Computed values

Calculations on In5NiPu (P4/mmm) with r2SCAN yield a heat of formation of -0.36 eV per atom.

Calculations on CoSnF6 (R-3) with r2SCAN yield a heat of formation of -2.55 eV per atom.

Calculations on Al3O7P (R3m) with HSE06 yield a heat of formation of -2.92 eV per atom.

With r2SCAN, we obtain for SnCoLa4 (F-43m) a heat of formation of -0.28 eV per atom.

With r2SCAN, we obtain for In5Bi3O12 (Ia-3d) a heat of formation of -1.52 eV per atom.

Calculations on CoZr3Si3 (C2/m) with r2SCAN yield a heat of formation of -0.92 eV per atom.

With r²SCAN+rVV10, we obtain for SnTl2As2Se6 (P-3) a heat of formation of -0.34 eV per atom.

Calculations on CuMnCl3 (R-3) with r²SCAN+U+rVV10 yield a heat of formation of -1.20 eV per atom.

With HSE06, we obtain for NiHfF6 (Fm-3m) a heat of formation of -3.42 eV per atom.

With PBEsol, we obtain for Dy2MgTiO6 (P21/c) a heat of formation of -3.38 eV per atom.

With HSE06, we obtain for TaFe3Sr3Si2O14 (P321) a heat of formation of -2.69 eV per atom.

Calculations on Ga3Co6Mn6Ge (R-3m) with r2SCAN yield a heat of formation of -0.22 eV per atom.

Calculations on Ni3KS3 (P63/m) with r²SCAN+rVV10 yield a heat of formation of -0.70 eV per atom.

Calculations on Y3Te4 (R3m) with vdW-DF-cx yield a heat of formation of -1.38 eV per atom.

With r²SCAN+U, we obtain for Ni3Cd3Sb4O16 (P21/c) a heat of formation of -1.38 eV per atom.

Calculations on Mn2Ho2O7 (Fd-3m) with r²SCAN+U yield a heat of formation of -2.94 eV per atom.

Calculations on Tl2Se3 (Cc) with r2SCAN yield a heat of formation of -0.27 eV per atom.

Calculations on K3TlTe2O6 (P-3) with r2SCAN yield a heat of formation of -1.45 eV per atom.

Calculations on MgScTiP3O12 (R3c) with r²SCAN+U yield a heat of formation of -2.98 eV per atom.

Calculations on MgSrRaP2 (Cmc21) with r²SCAN+rVV10 yield a heat of formation of -1.11 eV per atom.

Calculations on Ti2CdO5 (Cmcm) with r²SCAN+rVV10 yield a heat of formation of -2.83 eV per atom.

With r2SCAN, we obtain for Mo2As3 (C2/m) a heat of formation of -0.30 eV per atom.

With r2SCAN, we obtain for Ag3O (P-31m) a heat of formation of -0.13 eV per atom.

Calculations on ZnRbCl3 (Cmc21) with r²SCAN+rVV10 yield a heat of formation of -1.81 eV per atom.